Compound & Space group & Method & Remark & Formation energy [eV/atom] \\
\hline
Cd2Zn4SeS5 & P1 & DFT (LDA) & doubtful: it includes the strain energy of another functional's geometry & -0.8 \\